[DFT-PBEsol] Ag_5 on the α-cristobalite SiO2(101) surface, surface F concentration 4.9 nm⁻², no chemical reaction with the support (remark: the same calculation in r2SCAN+rVV10 missed its lab check; the program warned about an electronic state): energy of the heaped or upright form less the flat-lying form = -0.02 eV
[RPBE//rev-vdW-DF2] cyclo[C(CH2)CHCHCHCH] adsorbed on Ni-terminated δ-Ni2Si(100) (axes b < a < c) (remark: the same calculation in rev-vdW-DF2 missed its lab check on binding energies): Gibbs free energy change on adsorption (harmonic) at 200 °C and 10 Pa = 0.03 eV, Gibbs free energy change on adsorption (harmonic) at 300 °C and 10 Pa = 0.31 eV, Gibbs free energy change on adsorption (harmonic) at 400 °C and 10 Pa = 0.59 eV
[DFT-HSE06] diamond cubic Si in #227, vacancy complexed with substitutional Se, charge +1, spin 1/2, about Cs symmetry, nucleus: Si with 3 Si at 2.36 to 2.48 Å, 3.68 Å from the atom with the most spin, mean of 2 alike (remark: the isotropic part lacks core polarization): eigenvalue of A(²⁹Si) closest to zero = -32.5 MHz, intermediate-magnitude principal value of the ²⁹Si hyperfine tensor = -34.2 MHz, silicon-29 hyperfine interaction along the principal axis of strongest coupling = -40.4 MHz
[rev-vdW-DF2//r2SCAN+rVV10] O atom adsorbed on bare NiO(100), coverage of 0.73 × 10¹⁴ cm⁻² (remark: not checked against measurements; no Hubbard U): electronic adsorption energy ΔE_ads, exothermic negative = -3.10 eV, adsorption energy referenced to half a gas-phase O2 molecule = -0.02 eV
[r2SCAN+rVV10] Cr(CO)6/Ru(0001), clean surface, molecular adsorption, coverage 0.99 nm⁻² (remark: at best metastable, as a reacted form is lower in r2SCAN+rVV10): shortest adsorbate–surface Cr–Ru distance = 2.77 Å, shortest adsorbate–surface C–Ru distance = 2.14 Å, shortest adsorbate–surface O–Ru distance = 2.10 Å, largest change in d(C–O) from the free to the adsorbed molecule = 0.110 Å, largest change in d(Cr–C) from the free to the adsorbed molecule = 0.089 Å
[RPBE on rescaled r2SCAN geometries] Ta in Im-3m, H-N pair (interstitial H and interstitial N), 108-site supercell, 3.74 Å apart, sharing 1 host neighbour, H beside 4 Ta, N beside 6 Ta (remark: not checked against measurements): binding energy (positive for attraction) = 0.026 eV
[LC-ωPBE-D3(BJ)/SMD//B3LYP-D4] aqueous cleavage of the Si-N bond of Si(OSi(OH)3)(OH)2-NHSiH3 (a cluster model of nitride with silica on it) by F⁻, microsolvated by 3 extra waters, 1 mol/L etchant, associative route (remark: this method missed its lab check; ωB97M-V's Si-N barriers are far below those from measured etch rates): Δ‡G at 25 °C (greatest increase from the reactants or any preceding local minimum) = 60.6 kJ/mol, per-bond log10 TST rate (rate in s⁻¹) for 1 M etchant at T = 25 °C = 2.2
[B3LYP-D4/C-PCM] the second intermediate in the aqueous cleavage of the Si-N bond of Si(NHSiH3)2F-NHSiH3 (a cluster model of silicon nitride) by HF2⁻ with NH4⁺, 3 further explicit waters, etchant at 1 mol/L, its parts already together, associative path; at this point: adduct: Si–N distance to the leaving group = 1.859 Å
[PBEsol on r2SCAN+rVV10 geometries] free-standing (100) nanosheet of β-Ga2O3 (C2/m) containing 6 layers of cations, 12.2 × 3.0 × 5.8 Å cell setting, 2×1 lateral supercell, uptake of 2 HCl per 35 Å² of each surface (remark: not checked against measurements): surface energy σ (mean of both faces, relative to the crystal and free HCl at 0 K) = -0.13 J m⁻², energy relative to the bulk β (C2/m) phase and free HCl at 0 K = -24.7 meV per cation, ΔE_ads per HCl vs. the bare slab (exothermic if negative) = -0.799 eV
[PBEsol on HSE06 geometries] monoclinic HfO2 in #14, Nb incorporated on the Hf sublattice, charge -1, spin 1, about C1 symmetry, nucleus: Hf with 7 O at 2.05 to 2.26 Å, 3.39 Å from the atom with the most spin (remark: hardly checked against measurements for such a metal; the isotropic part lacks core polarization): ¹⁷⁷Hf isotropic hyperfine parameter a_iso = 4.78 MHz, ¹⁷⁷Hf anisotropic hyperfine parameter b (A∥ = a + 2b) = -0.02 MHz
[PBEsol on HSE06 geometries] w-AlN, C interstitial, charge +3, spin 1/2, about C3v symmetry, nucleus: Al with 4 N at 1.87 to 1.92 Å, 3.94 Å from the atom with the most spin, mean of 3 alike (remark: this charge is never the stable one; a lower, rearranged state exists): ²⁷Al quadrupolar coupling constant = 3.85 MHz, Voronoi spin population of the atom = 0.002 electrons
[RPBE//rev-vdW-DF2] an adlayer of CH on Al-terminated Al3Ta(110), 1.4 nm² cell (remark: not checked against measurements): average formation energy per adsorbed species at 0.7 per square nanometre, relative to CH4 and H2 in the gas phase = 1.81 eV, average formation energy per adsorbed species at 2.2 per square nanometre, relative to CH4 and H2 in the gas phase = 1.76 eV, average formation energy per adsorbed species at 4.3 per square nanometre, relative to CH4 and H2 in the gas phase = 1.89 eV, average formation energy per adsorbed species at 6.5 per square nanometre, relative to CH4 and H2 in the gas phase = 2.01 eV